Simulation summary

| formula | space group | method | result |
|---|---|---|---|
| Ti2PbBaO6(0 0 1) | Amm2, #38 | DFT-r2SCAN | specific surface energy 0.8 J/m^2 |
| AuRh2Ce | P4/mmm, #123 | DFT-r2SCAN | bulk modulus K 166 GPa |